First-principles data

r²SCAN+U and HSE06 run on CsCrF4 (P-62m) finished: wavenumber ν̃ of the most intense IR line = 552 1/cm, I_IR of the strongest band = 674 km/mol, combined IR intensity of all vibrational modes = 1659 km/mol, largest ω_LO among the polar modes = 647 1/cm
r²SCAN+U and PBEsol+U run on orthorhombic MnSnO4 (Cmmm) finished: wavenumber ν̃ of the most intense IR line = 422 1/cm, I_IR of the strongest band = 2406 km/mol, combined IR intensity of all vibrational modes = 6639 km/mol, largest ω_LO among the polar modes = 778 1/cm
r2SCAN meta-GGA run on M-LiTa3O8 finished: wavenumber ν̃ of the most intense IR line = 594 1/cm, I_IR of the strongest band = 3176 km/mol, combined IR intensity of all vibrational modes = 17691 km/mol, largest ω_LO among the polar modes = 907 1/cm
r2SCAN meta-GGA run on monoclinic SiO2 (C2/m) finished: wavenumber ν̃ of the most intense IR line = 1101 1/cm, I_IR of the strongest band = 593 km/mol, combined IR intensity of all vibrational modes = 2355 km/mol, largest ω_LO among the polar modes = 1261 1/cm
r²SCAN+rVV10 and r²SCAN run on rhombohedral As2Te2Se (R-3m) finished: wavenumber ν̃ of the most intense IR line = 63 1/cm, I_IR of the strongest band = 5703 km/mol, combined IR intensity of all vibrational modes = 6020 km/mol, largest ω_LO among the polar modes = 209 1/cm
r2SCAN meta-GGA run on orthorhombic Sr2Pb (Pnma) finished: wavenumber ν̃ of the most intense IR line = 77 1/cm, I_IR of the strongest band = 135 km/mol, combined IR intensity of all vibrational modes = 418 km/mol, largest ω_LO among the polar modes = 126 1/cm
r²SCAN+rVV10 and PBEsol+U run on CrSbSe3 (Pnma) finished: wavenumber ν̃ of the most intense IR line = 241 1/cm, I_IR of the strongest band = 263 km/mol, combined IR intensity of all vibrational modes = 1281 km/mol, largest ω_LO among the polar modes = 282 1/cm
r²SCAN+rVV10 and r²SCAN run on monoclinic ZnBeTe2 (Cm) finished: wavenumber ν̃ of the most intense IR line = 404 1/cm, I_IR of the strongest band = 286 km/mol, combined IR intensity of all vibrational modes = 1035 km/mol, largest ω_LO among the polar modes = 482 1/cm